Calculated properties

ZrAl₂ in Fd3̄m; the RPA on formation and cohesion (on PBEsol's orbitals); cohesive energy by the RPA: 4.69 eV per atom